Computed values

We ran r²SCAN on Nd5Ir2 [C2/c] and found that its C11 is 80.0 GPa, its C12 is 44.9 GPa, its C13 is 40.7 GPa, its C22 is 83.2 GPa, its C23 is 49.0 GPa and its C33 is 91.6 GPa.
When K3AcPu2O9 [P3m1] is calculated with r²SCAN, the CBM effective mass is 30.00 m_0.
When CaCu3Ge [Cmcm] is calculated with r²SCAN, the minimum Cu–Ge interatomic distance is 2.39 Å and the minimum Ca–Ge interatomic distance is 3.07 Å.
When C3H5KN2O5 [Pnnm] is calculated with r2SCAN+rVV10, the zz component of the K electric-field-gradient tensor in its principal axis system is -1.66 ×10²¹ V/m², the η of the EFG at K is 0.66, the size of the K NMR quadrupolar coupling CQ is 2.43 MHz and the K NQR frequency ν_NQR (highest line) is 1.30 MHz.
When cubic quadruple perovskite PbMn7O12 is calculated with r2SCAN+U, the magnetic polarization J is 1.52 T and the P(EF) is 100 %.
When francisite-type BiCu3O2(SeO3)2Br is calculated with r2SCAN+U+rVV10, the magnetic polarization J is 0.16 T.
When KIrIO6 [P312] is calculated with r²SCAN, the CBM effective mass is 7.40 m_0.
When barium monosilicide (BaSi) [Pnma] is calculated with r²SCAN, the avg. Im ε_inter for λ from 800 to 2500 nm is 12.